First-principles data

MgZnSe2 in P-4m2, La on Mg's site, an ordered alloy / HSE06 (remark: this method missed its lab check) / max. stable charge state q: 1 e / lowest charge state that is stable: 0.00 e